Computed values

When cleavage through a sheet of interstitial H in the (111) plane of Ir (Fm-3m) (7.82 H per nm² or 1 per 2 primitive cells of the plane, neutral cell, cut between atomic planes 2.22 Å apart) is calculated with r2SCAN meta-GGA (remark: not checked against measurements), the rigid ΔW_sep per H atom (doped minus pure crystal) is -1.36 eV, the maximum traction under rigid separation is 30.4 GPa and the relative change in maximum cleavage stress compared with the pristine crystal is -28.3 %. We ran HSE06 hybrid DFT on a complex of one oxygen vacancy and 2 fluorine atoms near the interface of Al2O3 on the cation-terminated In0.5Ga0.5As(001) surface (0.1 Å into the In0.5Ga0.5As from interface 1, the upper cation-terminated (001) face of In0.5Ga0.5As against Al2O3) (remark: one site in one model; a nearby site is lower; a lower state of another sort isn't counted; not checked against measurements) and found that its binding energy (positive if bound) relative to 2 separate atoms of interstitial F 4.3 Å into the amorphous Al2O3 (Fermi level at the VBM of In0.5Ga0.5As) is 1.33 eV, its binding energy (positive if bound) relative to 2 separate atoms of interstitial F 4.3 Å into the amorphous Al2O3 (Fermi level at mid-gap of In0.5Ga0.5As) is 0.81 eV and its binding energy (positive if bound) relative to 2 separate atoms of interstitial F 4.3 Å into the amorphous Al2O3 (Fermi level at the CBM of In0.5Ga0.5As) is 0.29 eV. When Al(CH3CH(CH2)CH3)2(Cp)* → Al(CH3CH(CH2)CH3)(Cp)* + CH3CH(CH2)CH3* on the Al/Ru-terminated RuAl(110) surface is calculated with rev-vdW-DF2 (remark: this method puts whole depositions too far uphill; an adsorbate's ring lies on the surface, and has nearly left its metal), the reaction energy at infinite separation of the adsorbed species is -0.18 eV. We ran binary-encounter-Bethe (BEB) theory on G0W0 levels//ωB97X-D3(BJ) on gaseous SnMe(OMe) (name: methoxo(methyl)tin) (remark: not checked against measurements) and found that its σ_ion (total, electron impact, 70 eV) is 12.7 Å², its σ_ion (total, electron impact, 100 eV) is 12.2 Å², its σ_ion (total, electron impact, 200 eV) is 9.46 Å², its σ_ion (total, electron impact, 500 eV) is 5.46 Å² and its σ_ion (total, electron impact, 1000 eV) is 3.29 Å².